Calculated properties

| formula | system | functional | remark | result |
|---|---|---|---|---|
| amorphous InGaZnO4 (cooled at 3 K/ps) | In atom (bonded to 6 O at 2.08 to 2.41 Å), defect-free, quenched sample 5 | r²SCAN with semicore states | such values missed their lab check, which had only other elements; a learned potential made the glass | C_Q(¹¹⁵In) 251 MHz |
| amorphous InZnO_x (In/Zn = 1/1) | In atom (bonded to 5 O; 3.82 Å from the defect) at an O vacancy (charge 0; the missing O was bonded to 2 In and 3 Zn; nearest metals Zn at 1.7 Å, In at 2.0 Å, Zn at 2.2 Å, Zn at 2.6 Å and In at 2.6 Å) | r2SCAN | such values missed their lab check, which had only other elements; a learned potential made the glass | C_Q(¹¹⁵In) 240 MHz; electric-field-gradient (EFG) asymmetry η 0.17 |
| amorphous InGaO_x (In/Ga = 3/1) | In atom (bonded to 6 O at 2.11 to 2.24 Å), melt-quench model no. 4, without defects | HSE06 on r²SCAN geometries | such values missed their lab check, which had only other elements; a learned potential made the glass | C_Q(¹¹⁵In) 175 MHz |
| amorphous In-Ga-Zn oxide (In:Ga:Zn = 3:1:1) | In atom (bonded to 6 O at 2.14 to 2.30 Å), defect-free, quenched sample 2 | r2SCAN | such values missed their lab check, which had only other elements; a learned potential made the glass | C_Q(¹¹⁵In) 162 MHz; electric-field-gradient (EFG) asymmetry η 0.29 |
| amorphous multicomponent oxide with In, Ga and Zn cations in a mole ratio of 4:1:1 | In atom (bonded to 6 O at 2.11 to 2.34 Å), melt-quench model no. 1, without defects | r2SCAN | such values missed their lab check, which had only other elements; a learned potential made the glass; the sign means little, as η is near 1 | C_Q(¹¹⁵In) 189 MHz; electric-field-gradient (EFG) asymmetry η 0.99 |
| amorphous multicomponent oxide with In, Ga and Zn cations in a mole ratio of 4:2:3 | In atom (bonded to 5 O; to 6 O without the defect; 2.77 Å from the defect) at an O vacancy holding two H (charge +2; as one H on metal and a hydroxyl; the missing O was bonded to 3 In and 1 Zn; nearest metals In at 2.0 Å, Zn at 2.1 Å, In at 2.3 Å, In at 2.7 Å and Ga at 3.1 Å) | r2SCAN | such values missed their lab check, which had only other elements; a learned potential made the glass | C_Q(¹¹⁵In) 218 MHz; electric-field-gradient (EFG) asymmetry η 0.26 |
| amorphous multicomponent oxide with In, Ga and Zn cations in a mole ratio of 10:1:1 | In atom (bonded to 6 O at 2.08 to 2.33 Å), melt-quench model no. 1, without defects | HSE06 on r²SCAN geometries | such values missed their lab check, which had only other elements; a learned potential made the glass | C_Q(¹¹⁵In) -256 MHz |
| amorphous multicomponent oxide with In, Ga and Zn cations in a mole ratio of 2:2:1 | In atom (bonded to 6 O at 2.06 to 2.45 Å) (the lower in coupling of 2 such), melt-quench model no. 6, without defects | r2SCAN | such values missed their lab check, which had only other elements; a learned potential made the glass | C_Q(¹¹⁵In) -197 MHz; electric-field-gradient (EFG) asymmetry η 0.75 |